{"compound": "NiAs-type NbS", "system": "(11-20) slab, 6.5 Å film", "method": "DFT-r2SCAN", "density of electronic states g(E) within roughly 0.2 eV on either side of the Fermi level [states/eV per atom]": 0.664}
{"compound": "trigonal Ru9Ir7 intermetallic", "space_group": "P3m1, No. 156", "method": "DFT-r2SCAN", "lattice parameter along the a axis [angstrom]": 2.717, "c lattice constant [angstrom]": 34.57}
{"compound": "Zn2OS", "space_group": "I-42d", "system": "(110) surface, 7.0 Å film", "method": "WC", "remark": "doubtful: it includes the strain energy of another functional's geometry", "specific surface energy [J/m2]": 0.81}
{"compound": "orthorhombic zirconium molybdenum germanide (Zr2MoGe6)", "space_group": "C222, No. 21", "system": "(001) slab, 13.7 Å film", "method": "DFT-HSE06", "remark": "doubtful: it includes the strain energy of another functional's geometry", "specific surface energy [J/m2]": 1.61}
{"compound": "rhombohedral zirconium boride (Zr2B)", "space_group": "R3m, No. 160", "system": "(11-20) slab, 7.9 Å film", "method": "DFT-PBEsol", "remark": "doubtful: the cells may differ in a second way, such as a distortion that only some of them made, so their differences needn't come from the stated change", "workfunction [eV]": 3.25}
{"compound": "hexagonal Sc4InGeC2", "space_group": "P-6m2, No. 187", "system": "(11-20) slab, 8.2 Å film", "method": "HSE12+SOC", "calculated E_gap [eV]": 0.00}
{"compound": "orthorhombic Al3InSbTe3", "space_group": "Immm, No. 71", "method": "DFT-r2SCAN", "density of electronic states g(E) within roughly 0.4 eV on either side of the Fermi level [states/eV per atom]": 0.322, "mixing energy relative to In4SbTe3 and Al4SbTe3 in the I4/mmm structure [meV per atom]": 19.85}
{"compound": "Hf2Au3", "system": "(110) film, about 7 Å thick", "method": "DFT (LDA)", "density of electronic states g(E) within roughly 0.2 eV on either side of the Fermi level [states/eV per atom]": 0.881}
{"compound": "LaY5As6", "space_group": "C2/m", "system": "(010) surface, 12.3 Å film", "method": "r2SCAN+SOC", "workfunction [eV]": 3.85}
{"compound": "tetragonal Pt5Pd intermetallic", "space_group": "P4/mmm, No. 123", "system": "Li_Pd, 1 in 4", "method": "DFT-HSE06", "density of electronic states g(E) within roughly 0.4 eV on either side of the Fermi level [states/eV per atom]": 1.036}
{"compound": "trigonal SnSi3C2Ge2", "space_group": "P3m1, No. 156", "system": "In_Si (next to 3 C and 1 Ge), 1 in 12", "method": "SevenNet-0 (machine-learned potential)", "substitutional energy [eV]": -0.14}
{"compound": "HgZnS2", "space_group": "I-42d", "method": "PET-OMAD-S (machine-learned potential)", "elastic stiffness c44 [GPa]": 33.89, "Poisson's ratio (Voigt–Reuss–Hill average)": 0.341, "speed of sound (longitudinal, polycrystalline) [km s⁻¹]": 3.984, "transverse wave speed cT in a polycrystalline solid [km s⁻¹]": 1.956, "Debye temperature from elastic wave velocities [K]": 233.4}